Calculated properties

DFT (r2SCAN) gives the 193Ir Mössbauer spectrum of YbIr2Si2 in I4/mmm a quadrupole splitting (Ir) of 0.11 mm/s, a field gradient Vzz (Ir) of 0.71 ×10²¹ V/m² and a field gradient's asymmetry (Ir) of 0.00.
r2SCAN+rVV10 with HSE06 band edges gives interstitial O in BiO(IO3) in Pca21 (in equilibrium with the phases into which the crystal would decompose) a formation energy with Fermi level at valence band top (charge +2) of -0.34 eV and a formation energy with Fermi level at valence band top (charge +1) of 0.56 eV.